Within GFN1-xTB (tight binding), Al4SbPAs2 (Pm) (-1% biaxial strain in the (001) plane) (remark: without LO-TO splitting) is found to have an ω_max(Γ) of 423 1/cm.
Within PET-OMat-S (machine-learned potential), AlBNAs (R3m, no. 160) (remark: without LO-TO splitting) is found to have an ω_max(Γ) of 827 1/cm.
ZrAl2BaSe6 (I-42m, no. 121) was studied in SevenNet-l3i5 (machine-learned potential) (remark: without LO-TO splitting), where its ω_max(Γ) equals 273 1/cm.
Within MACE-MPA-0+D3(BJ) (machine-learned potential), Mo2SSe2Te (P3m1) (+1.5% biaxial strain in the (0001) plane) (remark: without LO-TO splitting) is found to have an ω_max(Γ) of 381 1/cm.
Within SevenNet-0 (machine-learned potential), Sn3MoS7Te (R3m, no. 160) (remark: without LO-TO splitting) is found to have an ω_max(Γ) of 291 1/cm.
Within SevenNet-0 (machine-learned potential), CoZrN2 (R-3m, no. 166) (remark: not the ground state; doubtful: it relaxed to a cell whose proportions differ from the given one's by over 8%; without LO-TO splitting) is found to have an ω_max(Γ) of 489 1/cm.
Within DFT-PBE, W2CO (Cc, no. 9) (remark: without LO-TO splitting) is found to have an ω_max(Γ) of 742 1/cm.
tetragonal ReCsO4 (I41/amd, no. 141) was studied in DFT-PBEsol (remark: without LO-TO splitting), where its ω_max(Γ) equals 977 1/cm.